DFT results

When a surface Cu atom (bonded to 9 Cu, and to Al of the adsorbate; level with the adsorbate-free surface's top heavy atom) beside reacted AlH3(NEtMe2) (split into C4H13AlN (on Cu) and H (on Cu)) on Cu(111) (clean surface) (areal coverage of 1.14 per square nanometer) is calculated with r2SCAN on r2SCAN+rVV10 geometries (remark: other products may be lower), the ground-state Bader charge of Cu is -0.07 e and the Cu Bader charge (core-hole state, incl. hole charge) is 0.43 e.
When interstitial Cu in Nb4N3 (I4/mmm) is calculated with r2SCAN meta-GGA, the Cu Bader charge is -1.06 e, the local magnetic moment on Cu is 0.0 μB, the relaxation volume is 11.0 Å3 and the nearest Cu–Nb separation is 2.32 Å.
When vacancy-mediated copper diffusion in hexagonal VN (P-6m2) (substitutional on the N site, paired with V_N) is calculated with r2SCAN meta-GGA, the Bader charge of Cu in the lowest-energy configuration is -0.85 e, the μ(Cu) in the lowest-energy state is 0.0 μB, the defect-induced volume change upon relaxation, lowest-energy state is 10.3 Å3, the shortest Cu-V distance in the lowest-energy state is 2.12 Å and the shortest Cu-N distance in the lowest-energy state is 2.40 Å.
When copper interstitial in amorphous Si₃N₄ (charge state +1, averaged over cells) is calculated with r2SCAN meta-GGA (remark: a learned potential made the glass), the q_Bader(Cu) at the migration saddle is 0.56 e, the N↑ − N↓ at the saddle point of migration is 0 μB, the nearest-neighbor distance of Cu at the transition state of migration is 1.88 Å and the elastic strain energy of the glass network at the migration transition state is 1.80 eV.
When copper interstitial in amorphous Ta₅₀C₂₅N₂₅ (atom relaxed after insertion at the largest voids, unweighted mean over sites) is calculated with r2SCAN meta-GGA (remark: a learned potential made the glass), the QTAIM charge of Cu at the saddle point of the hop with the smallest migration barrier is 0.09 e, the Bader atomic volume of Cu at the saddle point of the lowest-barrier jump is 12.2 Å3, the magnetic moment of Cu at the saddle point of the lowest-barrier hop is 0.0 μB and the Cu nearest-neighbor distance in the transition state of the easiest hop is 1.93 Å.
We ran r2SCAN meta-GGA on Cu-for-Ti substitution in amorphous Ti₄₂C₁₇N₄₁ (site-averaged) (remark: a learned potential made the glass) and found that its net Bader charge of Cu is 0.62 e, its volume enclosed by the zero-flux surfaces around Cu is 11.1 Å3, its magnetic moment of Cu is 0.0 μB and its shortest Cu–X distance (X = any atom) is 1.98 Å.
When copper interstitial in amorphous TiSi₂O₆ (charge state +1, averaged over cells) is calculated with r2SCAN meta-GGA (remark: a learned potential made the glass), the q_Bader(Cu) at the migration saddle is 0.80 e, the N↑ − N↓ at the saddle point of migration is 0 μB, the nearest-neighbor distance of Cu at the transition state of migration is 1.97 Å and the elastic strain energy of the glass network at the migration transition state is 0.73 eV.
When Cu in an interstitial site at the coherent twin boundary with (111) twin plane in cubic ZnTe (F-43m) (rotational twin, defect charge q = +1) is calculated with r2SCAN meta-GGA, the Bader charge on Cu at the most stable fault site is 0.19 e, the d_min(Cu–X) at the minimum-energy site in the fault, X = any neighbouring atom is 2.502 Å, the Bader charge on Cu in the bulk-like region far from the fault is 0.21 e and the nearest-neighbor distance of Cu far from the fault is 2.591 Å.
When an oxygen vacancy (VO) in cuprite Cu₂O (charge 0, atom: Cu with 1 O at 1.94 Å and 3 Cu at 2.43 to 2.44 Å, 1.5 Å from the defect) is calculated with r2SCAN meta-GGA (remark: the vacancy's electrons may be shared out unevenly), the ground-state Bader charge of Cu is 0.24 e and the change in Cu Bader charge relative to the perfect crystal is -0.31 e.
When diffusion of interstitial copper in hexagonal Ta₅N₆ (P6₃/mcm) is calculated with r2SCAN meta-GGA, the Bader charge of Cu in the lowest-energy configuration is 0.77 e, the μ(Cu) in the lowest-energy state is 0.0 μB, the defect-induced volume change upon relaxation, lowest-energy state is 4.8 Å3 and the shortest Cu-N distance in the lowest-energy state is 2.18 Å.
We ran r2SCAN meta-GGA on copper in an interstitial position (Cuᵢ) in cubic WN (Pm-3m) and found that its Cu Bader charge is 0.83 e, its local magnetic moment on Cu is 0.0 μB, its relaxation volume is 6.4 Å3 and its nearest Cu–N separation is 2.10 Å.
We ran r2SCAN (VASP) on interstitial copper at the (0001) quadruple Shockley stacking fault, (4,4) in Zhdanov notation, in hexagonal SiC (P6₃mc) (4H, Zhdanov sequence towards the Si face, q = +1) and found that its q_Bader(Cu) at the lowest-energy site in or beside the fault is 0.3 e, its distance from Cu to its nearest C neighbor at the most energetically favorable site within or next to the fault is 1.966 Å, its Bader charge on Cu in the bulk-like region far from the fault is 0.3 e and its distance from Cu to its nearest C neighbor in the bulk-like region far from the fault is 1.963 Å.